At the r²SCAN level, Ta4NbMo7 [I4/mmm] shows an electronic density of states near the Fermi level (within about 0.4 eV) of 0.606 states/eV per atom and a highest phonon frequency at q = 0 for the cell used in the calculation of 260.5 1/cm.

According to HSE12, Hf₂In₂N [R-3m] (under 12 GPa) has a mean atomic volume of 17 A^3/atom.

At the GGA-PBEsol level, Na₂CdI₄ [Cmmm] shows a θD^el of 129.2 K.

At the DFT-LDA level, 4H-silver shows a lowest zone-centre optic mode frequency (negative when imaginary) of 55.40 1/cm.